InGa2Al2As5 (space group I-4m2), +3% uniaxial strain along [110], other dimensions held / DFT (PBEsol) (remark: without LO-TO splitting) / top zone-centre optical mode 361 cm-1